PBEsol run on Si(001) surface with 1 added Al and 2 added O (configuration 059077) finished: energy relative to the starting structure = -1.19 eV
PBEsol run on HfO2: monoclinic HfO2 with 1 F and 2 H added, and 1 O removed, in charge state +1, structure f4418a finished: energy relative to the starting structure = -0.22 eV
PBEsol run on SiC: 4H-SiC with 3 O added, structure c930fd finished: energy relative to the starting structure = -0.88 eV